Q: What does DFT-r2SCAN give for α-Ga2O3:Ta (R-3c) with Ta_Ga on 6.25% of Ga sites, 2.6×10²¹ cm⁻³ (periodically repeated neutral dopants, lattice constants fixed at the undoped r2SCAN values, no SOC) (remark: not checked against measurements)?
A: The calculated band gap of the undoped host is 3.513 eV.

Task: estimate the r²SCAN on r²SCAN+rVV10 geometries result for 2H-MoS2 (P63/mmc) with Fe on 4.17% of the Mo sites (7.7×10²⁰ cm⁻³) (bulk layered crystal, periodic array of neutral dopants, at the undoped r2SCAN+rVV10 lattice, site symmetry mm2, no spin-orbit coupling) (remark: not checked against measurements).
Answer: calculated band gap of the undoped host 1.030 eV

Q: What does TASK on r²SCAN geometries give for I-doped wurtzite CdS (P6₃mc) with I on 1.39% of the S sites (2.8×10²⁰ cm⁻³) (neutral dopant repeated periodically, cell clamped at the dopant-free r2SCAN+rVV10 lattice, SO coupling ignored) (remark: not checked against measurements)?
A: The calculated band gap of the undoped host is 2.785 eV.

Task: estimate the TASK on r²SCAN geometries result for Zn-doped SiGe (F-43m, 6.25% of Si sites substituted, 1.5×10²¹ cm⁻³) (non-SOC calculation, ordered alloy host at its undoped r2SCAN lattice constants, periodic neutral impurity array) (remark: not checked against measurements).
Answer: calculated band gap of the undoped host 1.106 eV

Q: What does DFT-r2SCAN give for ZnO (space group P63mc) with 1.39% I occupancy of the O sites (5.9×10²⁰ I atoms per cm³) (periodically repeated neutral dopants, lattice constants fixed at the undoped r2SCAN values, no SOC) (remark: not checked against measurements)?
A: The calculated band gap of the undoped host is 1.232 eV.

Q: What does LAK on r²SCAN geometries give for In-site-doped In2O3 (Ia-3) with [La]/([La] + [In]) = 1.56% (4.8×10²⁰ cm⁻³) (periodically repeated neutral dopants, site with 6 O neighbors and point symmetry 2, r2SCAN lattice constants of the pristine host, no SOC) (remark: not checked against measurements)?
A: The calculated band gap of the undoped host is 1.917 eV.

Task: estimate the TASK on r²SCAN geometries result for Ge-doped AlSb (F-43m, 5.4×10²⁰ cm⁻³, 3.12% of Al sites substituted) (neutral dopant repeated periodically, cell clamped at the dopant-free r2SCAN+rVV10 lattice, SO coupling ignored) (remark: not checked against measurements).
Answer: calculated band gap of the undoped host 2.083 eV

Q: What does HSE06 on r²SCAN geometries give for Se-doped SiGe (F-43m, 3.7×10²⁰ cm⁻³, 1.56% of Ge sites substituted) (non-SOC calculation, ordered alloy host at its undoped r2SCAN lattice constants, periodic neutral impurity array) (remark: not checked against measurements)?
A: The calculated band gap of the undoped host is 1.092 eV.

Q: What does HSE06 on r²SCAN geometries give for O-doped Si3Ge (P-4m2, 6.25% of Ge sites substituted, 7.5×10²⁰ cm⁻³) (ordered alloy, periodic array of neutral dopants, at the undoped r2SCAN lattice, site symmetry mm2, no spin-orbit coupling) (remark: not checked against measurements)?
A: The calculated band gap of the undoped host is 0.907 eV.